SevenNet-0 (machine-learned potential) run on Ba3 Lu4 O9 (R32, no. 155) finished: ΔHf = -3.32 eV atom⁻¹
RPA@r²SCAN run on As1 Li2 O4 Tl1 (I-42m, no. 121) finished: ΔHf = -1.75 eV atom⁻¹
MACE-MPA-0 (machine-learned potential) run on Ba3SrBi2O (Immm) finished: ΔHf = -1.49 eV atom⁻¹
r²SCAN+rVV10 run on K2 S4 Sb1 Sc1 (P2/m, no. 10) (remark: doubtful: it includes the strain energy of another functional's geometry) finished: ΔHf = -1.48 eV atom⁻¹
WC run on Cd4HgSSe4 (R3m) (remark: doubtful: it includes the strain energy of another functional's geometry) finished: ΔHf = -0.48 eV atom⁻¹
DFT-LDA run on Cu1 Mg1 O4 V1 (Cmcm, no. 63) (remark: doubtful: it includes the strain energy of another functional's geometry) finished: ΔHf = -2.38 eV atom⁻¹
AM05 run on Ba2 S2 Te2 Zr1 (I4/mmm, no. 139) (remark: doubtful: it includes the strain energy of another functional's geometry) finished: ΔHf = -1.83 eV atom⁻¹
r2SCAN meta-GGA run on W2Al2S7O (Imm2) finished: ΔHf = -0.90 eV atom⁻¹
r2SCAN meta-GGA run on Cu1 N2 S2 Sc3 (P-4m2, no. 115) finished: ΔHf = -1.58 eV atom⁻¹
r²SCAN+rVV10 run on Ag1 Au1 Mg6 (I4/mmm, no. 139) (remark: doubtful: it includes the strain energy of another functional's geometry) finished: ΔHf = -0.21 eV atom⁻¹
r²SCAN+D4 run on Cd1 Cs2 La2 Se6 Zn1 (Amm2, no. 38) (remark: doubtful: it includes the strain energy of another functional's geometry) finished: ΔHf = -1.66 eV atom⁻¹
MACE-MPA-0 (machine-learned potential) run on Bi1 In1 O8 Ta2 (P-1, no. 2) finished: ΔHf = -2.45 eV atom⁻¹
MACE-MPA-0 (machine-learned potential) run on Ca2 Mg1 N1 Sn1 (P4/mmm, no. 123) finished: ΔHf = -0.71 eV atom⁻¹
HSE06 hybrid DFT run on C2 Mo1 V1 (R3m, no. 160) finished: ΔHf = -0.33 eV atom⁻¹
MACE-MPA-0 (machine-learned potential) run on Nb1 Pt1 Zn1 (Cmcm, no. 63) (remark: doubtful: it relaxed to a cell whose proportions differ from the given one's by over 8%) finished: ΔHf = -0.44 eV atom⁻¹
DFT (PBEsol) run on TiTaAgAl (Pmmm) (remark: doubtful: it relaxed to a cell whose proportions differ from the given one's by over 8%) finished: ΔHf = -0.08 eV atom⁻¹
r2SCAN meta-GGA run on C1 In2 O1 V4 (P-3m1, no. 164) finished: ΔHf = -0.66 eV atom⁻¹
DFT (PBEsol) run on KLi2BN2 (I4/mmm) finished: ΔHf = -0.79 eV atom⁻¹
DFT-LDA run on Ag1 O3 P1 (C2/m, no. 12) finished: ΔHf = -1.62 eV atom⁻¹
optB86b-vdW run on CaY2Cu2Au (I4mm) (remark: doubtful: it includes the strain energy of another functional's geometry) finished: ΔHf = -0.43 eV atom⁻¹
DFT (PBEsol) run on KCdPO4 (I-4) finished: ΔHf = -2.03 eV atom⁻¹
vdW-DF run on Nb1 Si4 Ti1 (P-1, no. 2) (remark: doubtful: it includes the strain energy of another functional's geometry) finished: ΔHf = -0.28 eV atom⁻¹
DFT-LDA run on Al1 Ga4 N3 P1 Sb1 (Cm, no. 8) (remark: doubtful: it includes the strain energy of another functional's geometry) finished: ΔHf = -0.38 eV atom⁻¹
MACE-MPA-0 (machine-learned potential) run on Sc3PdO (I4/mcm) finished: ΔHf = -1.64 eV atom⁻¹